First-principles data

* ZnMnSeTe (space group Pm, #6): GGA-PBEsol formation energy per atom -0.18 eV atom⁻¹